Calculated properties

rocksalt MgO, Co_Mg, neutral, 3 unpaired electrons, 1e20 defects/cm³; r²SCAN + T-matrix and Boltzmann transport (remark: this method missed its lab check; leaves out scattering by the defect's spin or reorientation); average phonon-defect scattering rate at 2 THz due to the mass difference only 0.22 ns⁻¹; average phonon-defect scattering rate at 3 THz due to the mass difference only 1.5 ns⁻¹; average phonon-defect scattering rate at 4 THz due to the mass difference only 8.0 ns⁻¹; average phonon-defect scattering rate at 6 THz due to the mass difference only 150 ns⁻¹; average phonon-defect scattering rate at 8 THz due to the mass difference only 41 ns⁻¹; average phonon-defect scattering rate at 12 THz due to the mass difference only 18 ns⁻¹
GaInZnO₄ (R3m), Fe_In, ordered model, neutral, 5 unpaired electrons, 1e20 defects/cm³; PBEsol (partly with r²SCAN force constants) + T-matrix and Boltzmann transport (remark: the same calculation in r2SCAN missed its lab check; leaves out scattering by the defect's spin or reorientation; the real, disordered material conducts heat much less well); average phonon-defect scattering rate at 0.5 THz due to the mass difference only 0.0043 ns⁻¹; average phonon-defect scattering rate at 1 THz due to the mass difference only 0.065 ns⁻¹; average phonon-defect scattering rate at 1.5 THz due to the mass difference only 0.35 ns⁻¹; average phonon-defect scattering rate at 2 THz due to the mass difference only 0.81 ns⁻¹; average phonon-defect scattering rate at 3 THz due to the mass difference only 11 ns⁻¹; average phonon-defect scattering rate at 4 THz due to the mass difference only 17 ns⁻¹
cubic diamond (C), F_C, charge +2, 1 unpaired electron, no free-carrier scattering, 1e20 defects/cm³; HSE06 (partly with r²SCAN force constants) + T-matrix and Boltzmann transport (remark: the same calculation in r2SCAN missed its lab check on dopants that give free carriers; leaves out scattering by the defect's spin or reorientation; from a small supercell, whose images affect the defect strongly); average phonon-defect scattering rate at 4 THz due to the mass difference only 0.014 ns⁻¹; average phonon-defect scattering rate at 6 THz due to the mass difference only 0.078 ns⁻¹; average phonon-defect scattering rate at 8 THz due to the mass difference only 0.28 ns⁻¹; average phonon-defect scattering rate at 12 THz due to the mass difference only 2.2 ns⁻¹; average phonon-defect scattering rate at 16 THz due to the mass difference only 15 ns⁻¹; average phonon-defect scattering rate at 24 THz due to the mass difference only 25 ns⁻¹
wurtzite ZnO, As_Zn, charge +1, no free-carrier scattering, 1e20 defects/cm³; HSE06 (partly with r²SCAN force constants) + T-matrix and Boltzmann transport (remark: the same calculation in r2SCAN missed its lab check on dopants that give free carriers); average phonon-defect scattering rate at 1.5 THz due to the mass difference only 0.020 ns⁻¹; average phonon-defect scattering rate at 2 THz due to the mass difference only 0.075 ns⁻¹; average phonon-defect scattering rate at 3 THz due to the mass difference only 1.1 ns⁻¹; average phonon-defect scattering rate at 4 THz due to the mass difference only 1.6 ns⁻¹
beta-Ga2O3 (C2/m), Ti on Ga's site, octahedral Ga site, charge +1, no free-carrier scattering, 1e20 defects/cm³; PBEsol (partly with r²SCAN force constants) + T-matrix and Boltzmann transport (remark: the same calculation in r2SCAN missed its lab check on dopants that give free carriers; the change in the bonds probably reaches beyond the atoms calculated); average phonon-defect scattering rate at 1.5 THz due to the mass difference only 0.047 ns⁻¹; average phonon-defect scattering rate at 2 THz due to the mass difference only 0.18 ns⁻¹; average phonon-defect scattering rate at 3 THz due to the mass difference only 0.72 ns⁻¹; average phonon-defect scattering rate at 4 THz due to the mass difference only 5.7 ns⁻¹; average phonon-defect scattering rate at 6 THz due to the mass difference only 9.9 ns⁻¹
3C-SiC (F-43m), Fe on C's site, neutral, Fe relaxed off the site, like an interstitial beside a vacancy, 1e20 defects/cm³; PBEsol (partly with r²SCAN force constants) + T-matrix and Boltzmann transport (remark: the same calculation in r2SCAN missed its lab check; from a small supercell, whose images affect the defect strongly; rough, as a distortion around the defect is nearly unstable); average phonon-defect scattering rate at 2 THz due to the mass difference only 0.21 ns⁻¹; average phonon-defect scattering rate at 3 THz due to the mass difference only 1.3 ns⁻¹; average phonon-defect scattering rate at 4 THz due to the mass difference only 5.8 ns⁻¹; average phonon-defect scattering rate at 6 THz due to the mass difference only 82 ns⁻¹; average phonon-defect scattering rate at 8 THz due to the mass difference only 94 ns⁻¹; average phonon-defect scattering rate at 12 THz due to the mass difference only 48 ns⁻¹
zinc-blende InP (F-43m), Sb on In's site, neutral, 1e20 defects/cm³; PBEsol (partly with r²SCAN force constants) + T-matrix and Boltzmann transport (remark: the same calculation in r2SCAN missed its lab check; from a small supercell, whose images affect the defect strongly; the force constants are rough); average phonon-defect scattering rate at 0.5 THz due to the mass difference only 0.00023 ns⁻¹; average phonon-defect scattering rate at 1 THz due to the mass difference only 0.0059 ns⁻¹; average phonon-defect scattering rate at 1.5 THz due to the mass difference only 0.098 ns⁻¹; average phonon-defect scattering rate at 2 THz due to the mass difference only 0.43 ns⁻¹; average phonon-defect scattering rate at 3 THz due to the mass difference only 0.046 ns⁻¹
Si-I, Sn_Si, neutral, 1e20 defects/cm³; PBEsol (partly with r²SCAN force constants) + T-matrix and Boltzmann transport (remark: the same calculation in r2SCAN missed its lab check); average phonon-defect scattering rate at 1 THz due to the mass difference only 0.41 ns⁻¹; average phonon-defect scattering rate at 1.5 THz due to the mass difference only 3.1 ns⁻¹; average phonon-defect scattering rate at 2 THz due to the mass difference only 21 ns⁻¹; average phonon-defect scattering rate at 3 THz due to the mass difference only 160 ns⁻¹; average phonon-defect scattering rate at 4 THz due to the mass difference only 53 ns⁻¹; average phonon-defect scattering rate at 6 THz due to the mass difference only 50 ns⁻¹
wurtzite AlN (P6₃mc), C_Al, charge +1, no free-carrier scattering, 1e20 defects/cm³; r²SCAN + T-matrix and Boltzmann transport (remark: this method missed its lab check on dopants that give free carriers); average phonon-defect scattering rate at 2 THz due to the mass difference only 0.033 ns⁻¹; average phonon-defect scattering rate at 3 THz due to the mass difference only 0.16 ns⁻¹; average phonon-defect scattering rate at 4 THz due to the mass difference only 0.51 ns⁻¹; average phonon-defect scattering rate at 6 THz due to the mass difference only 2.7 ns⁻¹; average phonon-defect scattering rate at 8 THz due to the mass difference only 15 ns⁻¹; average phonon-defect scattering rate at 12 THz due to the mass difference only 57 ns⁻¹
alpha-Al₂O₃ (R3̄c), As_O, charge +5, As relaxed off the site, like an interstitial beside a vacancy, no free-carrier scattering, 1e20 defects/cm³; HSE06 (partly with r²SCAN force constants) + T-matrix and Boltzmann transport (remark: the same calculation in r2SCAN missed its lab check on dopants that give free carriers; rough, as an atom is too loosely held to be harmonic); average phonon-defect scattering rate at 2 THz due to the mass difference only 0.41 ns⁻¹; average phonon-defect scattering rate at 3 THz due to the mass difference only 2.8 ns⁻¹; average phonon-defect scattering rate at 4 THz due to the mass difference only 15 ns⁻¹; average phonon-defect scattering rate at 6 THz due to the mass difference only 130 ns⁻¹; average phonon-defect scattering rate at 8 THz due to the mass difference only 67 ns⁻¹; average phonon-defect scattering rate at 12 THz due to the mass difference only 30 ns⁻¹
hexagonal GaN, B_Ga, neutral, 1e20 defects/cm³; r²SCAN + T-matrix and Boltzmann transport (remark: this method missed its lab check); average phonon-defect scattering rate at 1 THz due to the mass difference only 0.031 ns⁻¹; average phonon-defect scattering rate at 1.5 THz due to the mass difference only 0.15 ns⁻¹; average phonon-defect scattering rate at 2 THz due to the mass difference only 0.45 ns⁻¹; average phonon-defect scattering rate at 3 THz due to the mass difference only 2.1 ns⁻¹; average phonon-defect scattering rate at 4 THz due to the mass difference only 6.6 ns⁻¹; average phonon-defect scattering rate at 6 THz due to the mass difference only 43 ns⁻¹
zincblende AlAs (F4̄3m), C_As, charge -1, no free-carrier scattering, 1e20 defects/cm³; PBEsol (partly with r²SCAN force constants) + T-matrix and Boltzmann transport (remark: the same calculation in r2SCAN missed its lab check on dopants that give free carriers); average phonon-defect scattering rate at 0.5 THz due to the mass difference only 0.013 ns⁻¹; average phonon-defect scattering rate at 1 THz due to the mass difference only 0.22 ns⁻¹; average phonon-defect scattering rate at 1.5 THz due to the mass difference only 1.2 ns⁻¹; average phonon-defect scattering rate at 2 THz due to the mass difference only 4.6 ns⁻¹; average phonon-defect scattering rate at 3 THz due to the mass difference only 37 ns⁻¹; average phonon-defect scattering rate at 4 THz due to the mass difference only 84 ns⁻¹
cubic InAs (F4̄3m), Si_In, charge +1, no free-carrier scattering, 1e20 defects/cm³; PBEsol (partly with r²SCAN force constants) + T-matrix and Boltzmann transport (remark: the same calculation in r2SCAN missed its lab check on dopants that give free carriers; the host's gap nearly or wholly closes in this functional); average phonon-defect scattering rate at 0.5 THz due to the mass difference only 0.041 ns⁻¹; average phonon-defect scattering rate at 1 THz due to the mass difference only 0.96 ns⁻¹; average phonon-defect scattering rate at 1.5 THz due to the mass difference only 14 ns⁻¹; average phonon-defect scattering rate at 2 THz due to the mass difference only 34 ns⁻¹
zinc-blende GeSi (F-43m), Ni on Si's site, ordered model, neutral, 1e20 defects/cm³; r²SCAN + T-matrix and Boltzmann transport (remark: this method missed its lab check; rough, as its electronic state depends on the k-points; the real, disordered material conducts heat much less well); average phonon-defect scattering rate at 0.5 THz due to the mass difference only 0.0017 ns⁻¹; average phonon-defect scattering rate at 1 THz due to the mass difference only 0.031 ns⁻¹; average phonon-defect scattering rate at 1.5 THz due to the mass difference only 0.19 ns⁻¹; average phonon-defect scattering rate at 2 THz due to the mass difference only 0.94 ns⁻¹; average phonon-defect scattering rate at 3 THz due to the mass difference only 11 ns⁻¹; average phonon-defect scattering rate at 4 THz due to the mass difference only 6.3 ns⁻¹
zinc-blende GaAs (F-43m), Hf on Ga's site, charge +1, no free-carrier scattering, 1e20 defects/cm³; r²SCAN + T-matrix and Boltzmann transport (remark: this method missed its lab check on dopants that give free carriers); average phonon-defect scattering rate at 0.5 THz due to the mass difference only 0.029 ns⁻¹; average phonon-defect scattering rate at 1 THz due to the mass difference only 0.76 ns⁻¹; average phonon-defect scattering rate at 1.5 THz due to the mass difference only 14 ns⁻¹; average phonon-defect scattering rate at 2 THz due to the mass difference only 59 ns⁻¹; average phonon-defect scattering rate at 3 THz due to the mass difference only 22 ns⁻¹; average phonon-defect scattering rate at 4 THz due to the mass difference only 7.5 ns⁻¹